DFT results

P-4m2 Si3Ge(112) [diamond structure (110)] on P-62m NaO(10-10) | r2SCAN+rVV10 with HSE06 band edges | VBM of Si3Ge relative to NaO 2.35 eV | CBM of Si3Ge relative to NaO -0.80 eV
Pnma CaTiO3(010) on I4/mmm Na2HgO2(001) | r2SCAN+rVV10 with HSE06 band edges | VBM of CaTiO3 relative to Na2HgO2 -1.08 eV | CBM of CaTiO3 relative to Na2HgO2 0.06 eV
triclinic Nb2Se9 (010) covered by rhombohedral CaSnO3 (01-12) | r2SCAN+rVV10 with HSE06 band edges | VBM of CaSnO3 relative to Nb2Se9 -2.43 eV | CBM of CaSnO3 relative to Nb2Se9 0.89 eV
Fm-3m ZrO2(111) on Pnma BaCO3(001) | r2SCAN+rVV10 with HSE06 band edges | VBM of ZrO2 relative to BaCO3 -1.81 eV | CBM of ZrO2 relative to BaCO3 -3.08 eV
P-6m2 InSe(0001) on F-43m BAs(111)B | r2SCAN+rVV10 with HSE06 band edges | VBM of InSe relative to BAs -0.30 eV | CBM of InSe relative to BAs -0.95 eV
monoclinic As2Te3 (001) covered by triclinic In4Sn3O12 (001) | r2SCAN+rVV10 with HSE06 band edges | VBM of In4Sn3O12 relative to As2Te3 -2.90 eV | CBM of In4Sn3O12 relative to As2Te3 -0.78 eV
tetragonal BaO2 (001) covered by cubic CdS (100) | r2SCAN+rVV10 with HSE06 band edges | VBM of CdS relative to BaO2 0.10 eV | CBM of CdS relative to BaO2 -1.65 eV
orthorhombic Ca2Ga2O5 (010) covered by SiC (110) (F-43m) | r2SCAN+rVV10 with HSE06 band edges | VBM of SiC relative to Ca2Ga2O5 1.79 eV | CBM of SiC relative to Ca2Ga2O5 0.01 eV
rhombohedral AgScO2 (0001) covered by cubic Li2O (111) | r2SCAN+rVV10 with HSE06 band edges | VBM of Li2O relative to AgScO2 -0.42 eV | CBM of Li2O relative to AgScO2 2.72 eV
P4/nmm BaHfN2(001) on I-42d CuPN2(101) | r2SCAN+rVV10 with HSE06 band edges | VBM of BaHfN2 relative to CuPN2 0.78 eV | CBM of BaHfN2 relative to CuPN2 -0.37 eV
tetragonal SnO (001) covered by cubic RuSe2 (100) | r2SCAN+rVV10 with HSE06 band edges | VBM of RuSe2 relative to SnO -1.04 eV | CBM of RuSe2 relative to SnO -0.06 eV
tetragonal AlGaAs2 (001) [zincblende (100)] covered by cubic InP (100), coincidence cell 4 | r2SCAN+rVV10 (remark: not checked against measurements) | VBM of InP relative to AlGaAs2 -0.17 eV | CBM of InP relative to AlGaAs2 -0.49 eV
cubic BAs (110) covered by orthorhombic Ag2BaSnS4 (001) | r2SCAN+rVV10 with HSE06 band edges | VBM of Ag2BaSnS4 relative to BAs -0.14 eV | CBM of Ag2BaSnS4 relative to BAs -0.57 eV
monoclinic Zn3Mo2O9 (001) covered by trigonal Mg3Sb2 (0001) | r2SCAN+rVV10 with HSE06 band edges | VBM of Mg3Sb2 relative to Zn3Mo2O9 3.83 eV | CBM of Mg3Sb2 relative to Zn3Mo2O9 -0.06 eV
Fd-3m ZnGa2O4(111) on R-3m CuInO2(01-12) | r2SCAN+rVV10 with HSE06 band edges | VBM of ZnGa2O4 relative to CuInO2 -2.20 eV | CBM of ZnGa2O4 relative to CuInO2 0.53 eV
cubic GeTe (100) covered by tetragonal ZrO2 (001) | r2SCAN+rVV10 with HSE06 band edges | VBM of ZrO2 relative to GeTe -4.57 eV | CBM of ZrO2 relative to GeTe 0.84 eV